DFT results

When BaCaPb intermetallic in #62 (temperature: 300 K) is calculated with r2SCAN meta-GGA, the heat-carrier mean free path (median) is 28 nm, the median heat-carrier speed is 1.3 km/s and the median phonon lifetime (heat-carrying modes) is 22 ps.
We ran r2SCAN with spin–orbit coupling on holes in strontium palladium titanium oxide (Sr4PdTi3O12) in #2 (remark: The undoped crystal's own electrons and holes change the coefficient by 10 μV/K or more up to 10¹⁹ per cm³ at 900 K, and the second set's often at heavier doping and lower temperature too. Those values hang on the gap, and on giving electrons and holes the same relaxation time. r2SCAN usually makes a gap too narrow. HSE06 gives these bands a gap of 2.25 eV) and found that its thermoelectric power (TEP) at 900 K with doping of 1e+18 per cubic centimetre is 135 μV K⁻¹, its thermoelectric power (TEP) at 900 K with doping of 1e+19 per cubic centimetre is 638 μV K⁻¹, its thermoelectric power (TEP) at 900 K with doping of 1e+20 per cubic centimetre is 454 μV K⁻¹ and its thermoelectric power (TEP) at 900 K with doping of 1e+21 per cubic centimetre is 257 μV K⁻¹.
When Bi2Ge2Te5 in #160 is calculated with r2SCAN with spin–orbit coupling (remark: The undoped crystal's own electrons and holes change the coefficient by 10 μV/K or more up to 10¹⁹ per cm³ at 300 K, up to 10²⁰ at 600 K and up to 10²⁰ at 900 K, and the second set's often at heavier doping and lower temperature too. Those values, of which some even have their sign reversed, hang on the overlap, and on giving electrons and holes the same relaxation time. r2SCAN can close a real gap. HSE06 gives these bands no gap), the intrinsic a-axis thermopower at 300 K is 49 μV K⁻¹, the intrinsic a-axis thermopower at 600 K is -1 μV K⁻¹ and the intrinsic a-axis thermopower at 900 K is -29 μV K⁻¹.
We ran r2SCAN meta-GGA on SrAl2O4 in P21 (remark: signs depend on the cell's orientation) and found that its piezo constant e34 is -0.09 C/m2 and its piezo constant e36 is 0.13 C/m2.
When indium chloride (InCl) in #63 is calculated with r2SCAN+rVV10, the computed Eg^dir is 1.25 eV.
When BFMg2O3 in #62 is calculated with r2SCAN meta-GGA, the root-mean-square displacement of Mg along one axis at 0 K is 0.050 Å, the root-mean-square displacement of B along one axis at 0 K is 0.050 Å, the root-mean-square displacement of O along one axis at 0 K is 0.055 Å and the root-mean-square displacement of F along one axis at 0 K is 0.056 Å.
When Cd4ZnTe5 in R3m is calculated with r2SCAN+rVV10, the maximum phonon frequency is 189 cm-1, the frequency of the uppermost LO branch as q → 0 is 189 cm-1, the phonon band center is 105 cm-1, the Debye temperature ΘD based on the mean phonon frequency ⟨ω⟩ is 202 K, the maximum phonon gap is 0 cm-1 and the zero-point energy is 19.6 meV per atom.
When yttrium indium oxide (YInO3) in #62 is calculated with r2SCAN meta-GGA, the wavenumber of the most intense Raman band is 420 cm-1, the area percentage of the strongest Raman peak is 16, the Raman scattering efficiency of the most intense mode is 42 ×10⁻⁹ per cm per sr, the differential Raman cross section per unit volume summed over all lines is 260 ×10⁻⁹ per cm per sr and the average electronic dielectric constant is 4.22.